Calculated properties

compound & symmetry & theory & N NQCC (absolute value) [MHz] & frequency of the uppermost N NQR line [MHz] & electric field gradient V$_{zz}$ at Cl [×10²¹ V/m²] & chlorine electric field gradient (EFG) asymmetry parameter & Cl NQCC (absolute value) [MHz] & frequency of the uppermost Cl NQR line [MHz] \\
\hline
Fr$_{2}$Pb(NO$_{3}$)$_{2}$Cl$_{2}$ & I4$_{1}$/amd, No. 141 & r²SCAN & 0.135 & 0.108 & 8.43 & 0.30 & 16.7 & 8.45 \\